First-principles data

Formula & Symmetry & Case & Theory & Remark & Result \\
\hline
baddeleyite-type HfO2 & - & silicon dopant on a hafnium site adjacent to a niobium dopant on a hafnium site, spin-polarized, total moment 1 μB at charge state 0 and 2 μB at charge state -1, not the lowest-energy structure but a metastable one at charge state 0 & HSE06 & such energies were too low in their lab check & vertical emission energy if radiative (electron capture at charge 0) 0.50 eV; vertical photoionization energy (electron release from charge -1) 2.27 eV \\
cubic GaP & - & chlorine dopant on a phosphorus site, total magnetization (μB): 1 for q = +1, 0 for q = 0 & r2SCAN & one charge is never the lowest (negative U); such energies were too low in their lab check & vertical emission energy if radiative (electron capture at charge +1) 0.19 eV; vertical photoionization energy (hole release from charge +1) 1.66 eV \\
HfZrO4 & Pc & lanthanum dopant on a zirconium site, total magnetization (μB): 3 for q = +2, 2 for q = +1 & HISS & the same atoms are lower as another defect; the spin is unsure; such values missed their lab check & vertical emission energy if radiative (electron capture at charge +2) 4.05 eV \\
monoclinic ZrO2 & - & bismuth dopant on a zirconium site, total magnetization (μB): 1 for q = 0, 0 for q = -1 & HISS & one charge is never the lowest (negative U); such values missed their lab check & vertical emission energy if radiative (electron capture at charge 0) 2.74 eV; vertical photoionization energy (electron release from charge -1) 4.79 eV \\
alpha-quartz SiO2 & P3221 & tin dopant on a silicon site adjacent to a sulfur dopant on an oxygen site, spin-polarized, total moment 0 μB at charge state +2 and 1 μB at charge state +1, not the lowest-energy structure but a metastable one at charge state +2 & HSE06 & it has rearranged away from the named sites; one charge is never the lowest (negative U); such energies were too low in their lab check & vertical emission energy if radiative (electron capture at charge +2) 3.91 eV; vertical photoionization energy (hole release from charge +2) 3.91 eV \\
4H-SiC & P63mc & antisite silicon on the carbon sublattice adjacent to a magnesium dopant on a silicon site, quasi-cubic (k) C and Si sites, total magnetic moment 2 μ_B for q = +2 and 1 μ_B for q = +1, metastable configuration for q = +1 & r2SCAN & one charge is never the lowest (negative U); it has rearranged away from the named sites; such energies were too low in their lab check & vertical emission energy if radiative (electron capture at charge +2) 0.64 eV; vertical photoionization energy (electron release from charge +1) 1.31 eV; vertical emission energy if radiative (hole capture at charge +1) 1.30 eV; vertical photoionization energy (hole release from charge +2) 1.97 eV \\
diamond (C) & - & substitutional chlorine dopant, total magnetization (μB): 1 for q = +2, 2 for q = +1 & r2SCAN & the spin is unsure; such energies were too low in their lab check & vertical emission energy if radiative (electron capture at charge +2) 3.13 eV; vertical photoionization energy (electron release from charge +1) 4.13 eV; vertical emission energy if radiative (hole capture at charge +1) 0.23 eV; vertical photoionization energy (hole release from charge +2) 1.22 eV \\
monoclinic Ga2O3 & - & missing gallium atom adjacent to a fluorine dopant on an oxygen site, CN(Ga site) = 4 O at 1.84 Å on average, CN(O site) = 3 Ga at 1.91 Å on average, total moment 3 μ_B in the +1 charge state and 2 μ_B in the 0 charge state, using the metastable structure of the +1 charge state & DD-r2SCAN & the host also self-traps holes; such values missed their lab check & vertical emission energy if radiative (hole capture at charge 0) 0.06 eV; vertical photoionization energy (hole release from charge +1) 2.86 eV \\
corundum (Al2O3) & - & niobium dopant on an aluminum site, total magnetization (μB): 1 for q = +1, 2 for q = 0 & HSE06 & such energies were too low in their lab check & vertical emission energy if radiative (electron capture at charge +1) 2.19 eV; vertical photoionization energy (electron release from charge 0) 4.54 eV; vertical emission energy if radiative (hole capture at charge 0) 3.57 eV; vertical photoionization energy (hole release from charge +1) 5.93 eV \\
rhombohedral LaAlO3 & R-3c & Mn on Al's site, net spin 4 μB at charge 0 and 5 μB at charge -1 & HISS & such values missed their lab check & vertical emission energy if radiative (electron capture at charge 0) 0.60 eV; vertical photoionization energy (electron release from charge -1) 3.76 eV; vertical emission energy if radiative (hole capture at charge -1) 2.40 eV; vertical photoionization energy (hole release from charge 0) 5.56 eV \\
c-In2O3 & - & tellurium dopant on an oxygen site, total magnetization (μB): 0 for q = +4, 1 for q = +3 & DD-r2SCAN & it has rearranged away from the named sites; one charge is never the lowest (negative U); the host also self-traps holes; such values missed their lab check & vertical emission energy if radiative (hole capture at charge +3) 1.13 eV \\
rutile TiO2 & P42/mnm & iridium dopant on a titanium site, total magnetization (μB): 2 for q = +1, 1 for q = 0 & HISS & depends on the cell's size; such values missed their lab check & vertical emission energy if radiative (electron capture at charge +1) 1.50 eV; vertical photoionization energy (electron release from charge 0) 3.10 eV \\
alpha-quartz GeO2 & - & sulfur dopant on an oxygen site, total magnetization (μB): 1 for q = +1, 0 for q = 0 & HSE06 & the same atoms are lower as another defect; such energies were too low in their lab check & vertical emission energy if radiative (electron capture at charge +1) 2.99 eV; vertical photoionization energy (electron release from charge 0) 4.94 eV; vertical emission energy if radiative (hole capture at charge 0) 0.64 eV; vertical photoionization energy (hole release from charge +1) 2.59 eV \\
cubic Y2O3 & Ia-3 & vanadium dopant on an yttrium site, Y site in a shell of 6 O, mean radius 2.28 Å, charge states +2 and +1 with net moments of 0 μB and 1 μB respectively & r2SCAN & such energies were too low in their lab check & vertical emission energy if radiative (electron capture at charge +2) 1.84 eV; vertical photoionization energy (electron release from charge +1) 4.12 eV \\
α-GaN & - & sulfur dopant on a nitrogen site adjacent to a manganese dopant on a gallium site, total magnetization (μB): 3 for q = +2, 4 for q = +1 & HSE06 & the pair isn't bound at some charges; such energies were too low in their lab check & vertical emission energy if radiative (electron capture at charge +2) 2.28 eV; vertical photoionization energy (hole release from charge +2) 0.94 eV \\
hexagonal La2O3 & - & vanadium dopant on a lanthanum site, total magnetization (μB): 0 for q = +2, 1 for q = +1 & r2SCAN & the host also self-traps holes; such energies were too low in their lab check & vertical emission energy if radiative (hole capture at charge +1) 0.93 eV; vertical photoionization energy (hole release from charge +2) 3.41 eV \\